Calculated properties

Task: estimate the r²SCAN+rVV10 result for a Zr atom (in C11H24N3Zr; bonded to 3 N and 5 C, and to O of the surface) of reacted ZrCp(NMe2)3 (turned into C11H24N3Zr (with H from the slab, on O)) on amorphous Al2O3 surface at a coverage of 7.2 OH per nm² (θ = 0.45 nm⁻²) (remark: one small patch, and a learned potential made the glass; the surface is metastable, as it has a lower form; other products may be lower).
Answer: shortest Zr-N bond distance 2.05 Å, distance from Zr to its farthest bonded N neighbor 2.46 Å, shortest Zr-C bond distance 2.53 Å, distance from Zr to its farthest bonded C neighbor 2.55 Å, adsorbate–surface Zr–O bond length 2.19 Å and vertical distance above the highest heavy atom of the adsorbate-free surface 1.4 Å

Task: estimate the r²SCAN+rVV10 result for a Zr atom (in C9H17N2Zr; bonded to 2 N and 5 C, and to 3 O of the surface) of the adsorbed product of the step O-H* + ZrCp(NMe2)3 → O-Zr(C5H5)(NMe2)2* + HNMe2 on hydroxyl-terminated beta-Ga2O3 (010) surface carrying 5.8 OH/nm² at terminal sites and 5.8 OH/nm² at bridging sites (θ = 0.73 nm⁻²) (remark: the product may have lower forms).
Answer: shortest Zr-N bond distance 2.10 Å, distance from Zr to its farthest bonded N neighbor 2.33 Å, shortest Zr-C bond distance 2.54 Å, distance from Zr to its farthest bonded C neighbor 2.61 Å, shortest Zr–O bond length to the surface 2.21 Å and longest Zr–O(surf) bond length 2.29 Å